Computed values

Compound	Symmetry	System	Method	Remark	Result	measured
rocksalt HLi	-	-	PBEsol	-	compression modulus 38 GPa	bulk modulus = 33.1 GPa (0 K, adiabatic, 7Li isotope)
LiAlO2	P41212	(001) surface, 6.3 Å film	PBEsol	-	γ_surf 1.7 J/m2	-
cubic PdPtSi	F-43m	Si_{Pt} (q = 0), relative to the pure elements, supercell of 24 atoms	PET-OMAD-S (machine-learned potential)	-	E_f 2.0 eV	-
orthorhombic ordered NbW0.5Mo0.5S4	Pmm2	Ta_{Nb} (site 2 of 2), substituted fraction x = 1/4	r2SCAN	doubtful: it includes the strain energy of another functional's geometry	substitution energy E_sub 0.0 eV	-
CuSnO2	P4mm	sheet, 1 layer	PBEsol	doubtful	DOS near EF (about ±0.2 eV) 0.298 states/eV per atom	-
rhombohedral CHfNTa	R3m	Hf_{Ta} (q = 0), supercell size: 28 atoms	PBEsol	-	avg. 1NN radial relaxation around the defect (+ outward, − inward) 0.017 Å; maximum displacement of a host atom from its unrelaxed position 0.025 Å	-
hexagonal PbTi3(0001) slab	P63/mmc	9.5 Å slab	LDA	-	work function 4.1 eV	-
InGaAl2O6	R3	neutral In-on-Al antisite (site 2 of 2), 40-atom cell, from the pure elements	SevenNet-l3i5 (machine-learned potential)	-	E_f 4.1 eV	-
monoclinic Si4TaTi	C2	Mo_{Ti}, substituted fraction x = 1/5	r2SCAN	-	DOS near EF (about ±0.4 eV) 0.382 states/eV per atom	-
orthorhombic O5Ta2(010) slab	Pmmn	13.0 Å slab	r2SCAN	-	⟨dNN⟩ 1.921 Å; slab thickness between the outermost nuclei 11.02 Å; separation of the closest pair of atoms 1.881 Å	-
TaMoS4	Cm	-	PBE+D3(BJ)	-	DOS near EF (about ±0.2 eV) 0.447 states/eV per atom	-
WMoSi4	P4/mmm	(110) surface, 9.0 Å film	LDA	-	γ_surf 2.5 J/m2	-
YAl2Si2	P-3m1	-	r²SCAN+SOC	-	N(EF) 0.300 states/eV per atom	-
Ag3In2Sn	P4/mmm	Li substituting for Ag (next to 4 Ag and 8 In), 8.33% Li	r2SCAN	-	lattice parameter a 3.085 Å; cell length c 13.10 Å; average bond length at the dopant site (12 nearest neighbors) 3.060 Å; ΔV/V (per-atom volumes) -0.495 %	-
sphalerite-type CdTe(110) slab	-	11.7 Å slab	MS2	doubtful: it includes the strain energy of another functional's geometry	γ_surf 0.3 J/m2	-
cubic PdSbSe	P213	N_{i} (q = 0), supercell size: 24 atoms	PBEsol	-	DOS near EF (about ±0.4 eV) 0.415 states/eV per atom	-
CsRb3H4	Pm-3m	neutral Rb vacancy, 32-atom cell, from the pure elements	PBE+D3(BJ)	doubtful: it includes the strain energy of another functional's geometry	E_f 3.0 eV	-
kieserite-type FeH2O5S	-	Fe_{S} (q = 0), supercell size: 36 atoms	PBEsol	not the ground state	avg. 1NN radial relaxation around the defect (+ outward, − inward) 0.364 Å; maximum displacement of a host atom from its unrelaxed position 0.457 Å	-
full-Heusler AlMn2V(110) slab	-	6.2 Å slab	LDA	doubtful	DOS near EF (about ±0.2 eV) 1.068 states/eV per atom; degree of spin polarisation around EF -24.00 %; highest spin magnetic moment among all atomic sites 2.496 Bohr magnetons	-
NaLaOSe	R3m	(11-20) surface, 6.0 Å film	r2SCAN	-	ionisation energy 4.4 eV	-
trigonal CdNiSn2(10-10) slab	P-3m1	7.3 Å slab	PBE	doubtful: it includes the strain energy of another functional's geometry	γ_surf 0.7 J/m2	-
GaInO3	-	(100) film, roughly 13 angstroms thick, using the ordered phase's crystallographic axes	PBE	-	calculated direct band gap 1.956 eV	-
hcp Sr(10-10) slab	-	3.6 Å slab	PBEsol	-	γ_surf 0.4 J/m2	-
hexagonal Ag3As(0001) slab	P63/mmc	4.8 Å slab	PBE	-	work function 4.4 eV	-